DFT results

InNa2AgO2 (space group I4mm); GGA-PBE; min. optical phonon freq. at Γ (imag. as negative): 36.97 cm-1
chalcopyrite MgSiSb2; GGA-PBEsol; min. optical phonon freq. at Γ (imag. as negative): 42.89 cm-1
BAlSb2 (space group P-4m2); GGA-PBE; min. optical phonon freq. at Γ (imag. as negative): 72.70 cm-1
SiGe (space group P63/mmc), -1.2% uniaxial strain along [11-20]; GFN1-xTB (tight binding); min. optical phonon freq. at Γ (imag. as negative): 49.79 cm-1
GeSi11 (space group Pmm2); optB88-vdW; min. optical phonon freq. at Γ (imag. as negative): 94.56 cm-1
ordered Mg0.5Zn0.5O (space group R3m); GGA-PBEsol; min. optical phonon freq. at Γ (imag. as negative): 117.1 cm-1; average high-frequency dielectric constant: 3.865; long-wavelength index of refraction (isotropic average): 1.966
B6N5P (space group R32); rVV10; min. optical phonon freq. at Γ (imag. as negative): -221.7 cm-1
Na3AgS2 (space group Ibam), +1% biaxial strain in the (001) plane, other dimensions held; GGA-PBEsol; min. optical phonon freq. at Γ (imag. as negative): 22.68 cm-1; average high-frequency dielectric constant: 4.159; long-wavelength index of refraction (isotropic average): 2.039
GaP (space group R-3m), +1% biaxial strain in the (11-20) plane; r²SCAN+D4; min. optical phonon freq. at Γ (imag. as negative): 77.91 cm-1; average high-frequency dielectric constant: 11.03; long-wavelength index of refraction (isotropic average): 3.321 [measured: unstrained GaP (cubic, F-43m): electronic permittivity = 9.11; unstrained GaP (sphalerite, F-43m): refractive index = 3.37]
BC2N (space group P2221); GGA-PBE; min. optical phonon freq. at Γ (imag. as negative): 687.9 cm-1; average high-frequency dielectric constant: 5.650
HfO2 (space group P42/nmc), +1.5% uniaxial strain along [100]; GGA-PBE; min. optical phonon freq. at Γ (imag. as negative): -78.23 cm-1
Cs2K3NaO2Te (space group P-4m2); GGA-PBEsol; min. optical phonon freq. at Γ (imag. as negative): -38.15 cm-1
SiO2 (space group P6322), at 8 GPa; Tersoff (force field); min. optical phonon freq. at Γ (imag. as negative): -234.0 cm-1
CaH2 (space group Fm-3m); AM05; min. optical phonon freq. at Γ (imag. as negative): 678.9 cm-1
WSeTe (space group P-3m1); SevenNet-0+D3(BJ) (machine-learned potential); min. optical phonon freq. at Γ (imag. as negative): 16.77 cm-1
PbSnSe2 (space group R-3m); GGA-PBEsol; min. optical phonon freq. at Γ (imag. as negative): 43.42 cm-1
Ge2Si (space group C2/m), at 2 GPa; DFT-LDA; min. optical phonon freq. at Γ (imag. as negative): 88.16 cm-1
ordered Zr0.5Hf0.5Ge (space group Immm); PET-OMat-S (machine-learned potential); min. optical phonon freq. at Γ (imag. as negative): 75.40 cm-1
AlGa4BN6 (space group P3m1); MACE-MPA-0 (machine-learned potential); min. optical phonon freq. at Γ (imag. as negative): -58.20 cm-1
Sc2AlN3 (space group I4/mmm), +3% uniaxial strain along [110], other dimensions held; SevenNet-0+D3(BJ) (machine-learned potential); min. optical phonon freq. at Γ (imag. as negative): -201.2 cm-1
ZnSiN2 (space group R3m); vdW-DF-C09; min. optical phonon freq. at Γ (imag. as negative): 159.6 cm-1
Si2CGe (space group Pmm2); GGA-PBEsol; min. optical phonon freq. at Γ (imag. as negative): 150.2 cm-1
cubic perovskite PbSnO3 (space group Pm-3m), at 9 GPa; SevenNet-l3i5 (machine-learned potential); min. optical phonon freq. at Γ (imag. as negative): -100.4 cm-1
Al3As2Sb (space group P3m1), +1.5% uniaxial strain along [0001], other dimensions held; PET-MAD-S 1.6 (machine-learned potential); min. optical phonon freq. at Γ (imag. as negative): 57.46 cm-1